| formula | space group | system | functional | remark | result |
|---|---|---|---|---|---|
| HfO2 | Pca21 | In on Hf's site, charge +1, spin 1, about C1 symmetry, nucleus: O with 2 Hf at 2.03 to 2.14 Å, 1 O at 2.34 Å and 1 In at 2.44 Å, 2.97 Å from the atom with the most spin | r²SCAN on HSE06 geometries | a lower, rearranged state exists; the electron may be partly the host's own; in a test radical the isotropic part was over 25% off the all-electron value | Fermi contact hyperfine coupling a_iso of ¹⁷O -32.9 MHz; anisotropic ¹⁷O hyperfine coupling constant b (A∥ = a + 2b) -38.2 MHz |
| reaction Rh(acac)3* → Rh(CH3C(O)CHC(CH2)O)(acac)2* + H* on Rh(211) predosed with 4.5 Si per nm² | - | 1.78 nm² cell, acac: acetylacetonate | harmonic transition-state theory on RPBE//rev-vdW-DF2 | may be too fast, as any rise to the separated fragments isn't counted | log10 of the reactive sticking coefficient at 300 °C -21.9 |
| clean (110)-oriented AlSb surface | - | reaction In(CH3)3(g) → In(CH3)2* + CH3* (dissociative adsorption; In(CH3)2 goes to the Sb atom and CH3 to the Al atom) at two bonded surface atoms (bare Al and bare Sb), surface cell area 1.61 nm² | r²SCAN+rVV10 | - | change in the product's energy relative to the separated reactants on including ZPE 0.05 eV |
| pristine Re(0001) | - | ordered monolayer of the carboxylic acid C7H6O2 (R-COOH → RCOO* + ½ H2, R = phenyl), surface density 5.08 molecules per nm², 2 in each cell | rev-vdW-DF2 | this kind of calculation missed its lab check; such changes were mostly too negative | work function shift relative to the uncoated surface -1.94 eV |
| amorphous multicomponent oxide with In, Ga and Zn cations in a mole ratio of 4:1:1 | - | O atom (bonded to 3 In and 1 Ga; to 2 In and 1 Ga without the defect; 3.50 Å from the defect) at an O vacancy (charge 0; the missing O was bonded to 4 In; nearest metals In at 1.8 Å, In at 2.1 Å, In at 2.2 Å, In at 2.8 Å and In at 3.5 Å) | LAK on r²SCAN geometries | such values missed their lab check; a learned potential made the glass; includes a lasting rearrangement of the glass | nuclear quadrupole coupling constant C_Q of ¹⁷O 1.03 MHz |
| O vacancy in the near-interface region of SiO2 on strained Si0.75Ge0.25(110) (matched to Si) | - | 0.1 Å into the Si0.75Ge0.25 from interface 1, total charge 0, reaction: Si-Si + H2O → Si-OH + H-Si | RPBE | one path at one site in one model; an end point may not be fully relaxed; not checked against measurements | energy of the initial state with respect to the neutral site plus free H2O 0.53 eV; ETS − E(site⁰) − E(H2O, gas) 1.95 eV; formation energy of the final state from the neutral site and gas-phase H2O 0.19 eV |
| SiCl2F(ads) on Ti5Si3(0001) with Si/Ti termination | - | - | rev-vdW-DF2 | the program warned about an electronic state | Bader charge on the adsorbate (net) -0.89 e; adsorption-induced work function change at a coverage of one adsorbate per 1.44 nm² 0.15 eV; top harmonic vibrational frequency of the adsorbed species 758 cm⁻¹ |
| TiAlN2 | I41/amd | one Ar atom captured by the N monovacancy, Ar next to 3 Al, 3 Ti and 10 N | PBEsol on rescaled r²SCAN geometries | not checked against measurements; the small cell strains the interstitial, raising its energy | binding energy of interstitial argon to the vacancy excluding ZPE (positive for attraction) 5.61 eV; energy released when the vacancy captures an interstitial Ar atom (positive if exothermic, with r²SCAN zero-point correction) 5.62 eV |
| the gas-phase ligand exchange PtF6 + TiCl4 → PtClF5 + TiCl3F | - | - | transition-state theory with Eckart tunneling on ωB97M-V//ωB97X-D3(BJ) | not checked against measurements; in ωB97M-V at 300 °C it's limited by collisions, so only an upper bound; overstated, as the saddle lies below the reactants; the pair may be trapped as a complex; strong spin-orbit coupling is left out | log10 per-collision reaction probability (HPL, 100 °C) 0.0; log10 per-collision reaction probability (HPL, 200 °C) 0.0; log10 per-collision reaction probability (HPL, 300 °C) 0.0; log10 per-collision reaction probability (HPL, 400 °C) -0.1 |
| an extra Zn atom in amorphous TiB2 | - | relaxed from the largest voids, mean over sites | PBEsol on r²SCAN geometries | not checked against measurements; a learned potential made the glass; the glass settled further at some sites; an estimate, as the glass settled further at some sites | solution energy with bulk zinc as the reference state 0.29 eV |
| amorphous Ga2O3 | - | O atom (bonded to 3 Ga; 2.69 Å from the defect) at an O vacancy holding one H (charge +1; as H on metal; the missing O was bonded to 3 Ga; nearest metals Ga at 1.6 Å, Ga at 2.8 Å, Ga at 3.0 Å, Ga at 3.1 Å and Ga at 3.3 Å) | HSE06 on r²SCAN geometries | such values missed their lab check; a learned potential made the glass | nuclear quadrupole coupling constant C_Q of ¹⁷O 5.79 MHz |
| Al2O3 on As-terminated In0.5Ga0.5As(001) | - | As dangling bond (backed by one Al, one Ga and one In) with O in place of the As (charge 0; 0.7 Å into the In0.5Ga0.5As from the interface; nearest its centre are O at 0.0 Å, Al at 1.7 Å and Ga at 1.8 Å) in a stack | PBEsol on HSE06 geometries | atoms' shifts narrowly missed their lab check; one small model of the interface; the alloy is an ordered stand-in | defect-induced initial-state Al 2p core-level shift for one atom 4.0 Å from the defect center -0.11 eV; defect-induced initial-state O 1s core-level shift for one atom 4.1 Å from the defect center -0.13 eV; defect-induced initial-state Al 2p core-level shift for one atom 4.2 Å from the defect center -0.03 eV |
| N(CH3)2* → CH3NCH2* + H* on Al/Cu-terminated θ-CuAl2(101) | - | - | r²SCAN+rVV10//rev-vdW-DF2 | the same calculation in rev-vdW-DF2 missed its lab check | reaction barrier measured from the adsorbed reactant 1.64 eV |
| gaseous V(SiMe3)Cl3 | - | name: trichloro(trimethylsilyl)vanadium | PBE0-D3(BJ)//ωB97X-D3(BJ) | not checked against measurements | IE_v 8.27 eV; IE_ad (rearranged cation structure) 6.54 eV; E(neutral) − E(anion) with both at the neutral equilibrium geometry 2.52 eV; EA_ad 3.13 eV; vertical detachment energy of the anion 3.58 eV |
| a-In-Ga-O (cation ratio In:Ga = 3:1) | - | In atom (bonded to 6 O; 3.12 Å from the defect) at interstitial H (charge +1; as a hydroxyl; nearest metals Ga at 2.4 Å, In at 2.6 Å, In at 2.7 Å, In at 2.8 Å and In at 3.1 Å) | LAK on r²SCAN geometries | such values missed their lab check, which had only other elements; a learned potential made the glass | C_Q(¹¹⁵In) -211 MHz |
| Al6Re | Cmcm | stoichiometric crystal | RPBE + transition-state theory with r²SCAN vibrations | the same calculation in r2SCAN missed its lab check on diffusion in compounds; a lower path may exist | Ea of Al net-transport diffusivity (not tracer) at 300 °C, ∥ c 1.48 eV; log10 of the mass-transport (non-tracer) diffusion coefficient of Al along the c axis in cm²/s at 100 °C -22.1; log10 of the mass-transport (non-tracer) diffusion coefficient of Al along the c axis in cm²/s at 300 °C -15.1; log10 of the mass-transport (non-tracer) diffusion coefficient of Al along the c axis in cm²/s at 400 °C -13.2 |
| SiMe3Cl adsorbed on hydroxylated tetragonal SrTiO3(001), SrO-ended, with 3.3 OH that bridge two Sr and 3.3 lattice OH per nm² | - | associative (non-dissociative) adsorption at 0.83 nm⁻² | r²SCAN+rVV10 | not checked against measurements; the real surface's reconstruction is left out; the surface is metastable, as it has a lower form; at best metastable, as a reacted form is lower in r2SCAN+rVV10 | binding energy to the surface (negative if bound) -0.62 eV |
| a-Ga-Zn-O (cation ratio Ga:Zn = 5:1) | - | O atom (bonded to 4 Ga; 3.01 Å from the defect) at an O vacancy (charge +2; the missing O was bonded to 3 Ga; nearest metals Ga at 1.8 Å, Ga at 2.0 Å, Ga at 2.4 Å, Ga at 3.2 Å and Ga at 3.2 Å) | LAK on r²SCAN geometries | such values missed their lab check; a learned potential made the glass | nuclear quadrupole coupling constant C_Q of ¹⁷O -2.84 MHz |
| 3-atom Fe cluster on β-Si3N4(10-10) with 4.5 NH2 and 4.5 NH per nm² | - | minimum-energy configuration found, non-reacted with the surface | PBEsol | the same calculation in r2SCAN+rVV10 missed its lab check; may include a change of the surface itself; an atom lies within the surface; rests on an intact structure that is metastable against reacting with the surface; the flat form isn't level | −E_form per atom of the adsorbed cluster, relative to isolated adatoms (positive = stable) 1.80 eV; ΔE for detaching one adatom to infinite separation on the surface 3.05 eV; E/atom above the bulk metal 2.67 eV; binding energy per atom relative to free atoms (positive = bound) 2.99 eV |
| a-Ga-Zn-O (cation ratio Ga:Zn = 1:5) | - | O atom (bonded to 1 Ga and 3 Zn; 2.83 Å from the defect) at an O vacancy (charge +2; the missing O was bonded to 4 Zn; nearest metals Zn at 2.0 Å, Zn at 2.2 Å, Zn at 2.6 Å, Zn at 2.9 Å and Zn at 3.3 Å) | HSE06 on r²SCAN geometries | such values missed their lab check; a learned potential made the glass | nuclear quadrupole coupling constant C_Q of ¹⁷O -2.28 MHz |
| adsorbed tin cluster of 4 atoms on single-layer MoSe2 | - | minimum-energy configuration found, non-reacted with the surface | PBEsol | the same calculation in r2SCAN+rVV10 missed its lab check; a much lower form may have been missed; the heaped form may be barely stable, or a saddle; the flat form isn't level | −E_form per atom of the adsorbed cluster, relative to isolated adatoms (positive = stable) 1.53 eV; ΔE for detaching one adatom to infinite separation on the surface 2.23 eV; E_2 + E_2 − EN (adsorbed clusters, N the total number of atoms) 2.33 eV |
| Zn0.67Mg0.33O (wurtzite), Ca content 16.7% of cation sites | - | stress-free, Zn24Mg16Ca8O48 SQS supercell, one configuration | PBEsol | not checked against measurements | clamped static relative permittivity perpendicular to the c axis 7.79; static dielectric constant parallel to c at constant strain, ε∥^S 9.46 |
| the gas-phase ligand exchange Al(CH3CH(CH3)O)(CH3)2 + Ga(CH3)3 → Al(CH3)3 + Ga(CH3CH(CH3)O)(CH3)2 | - | - | collision-limit rate theory on CCSD(T)//ωB97X-D3(BJ) | not checked against measurements; no saddle was found, and the real rate may be far lower | decadic logarithm of an upper limit on the reaction rate constant in cm³ per molecule per second at 100 °C in the high-pressure limit -17.9; decadic logarithm of an upper limit on the reaction rate constant in cm³ per molecule per second at 200 °C in the high-pressure limit -16.1; decadic logarithm of an upper limit on the reaction rate constant in cm³ per molecule per second at 300 °C in the high-pressure limit -15.0; decadic logarithm of an upper limit on the reaction rate constant in cm³ per molecule per second at 400 °C in the high-pressure limit -14.1 |
| low quartz (silica) | - | Zr(Si)–S(O) center, spin magnetic moments of 0 and 1 μB in charge states +2 and +1, respectively, metastable in charge state +1 | r2SCAN | it has rearranged away from the named sites; one vibration describes it poorly; from an extrapolated curve; such values missed their lab check | Huang–Rhys factor for lattice relaxation after the charge-state change +1 → +2, evaluated in charge state +2 62 |